## Ca2NpO5 (#15)
r²SCAN results
saturation magnetization: 0.097 T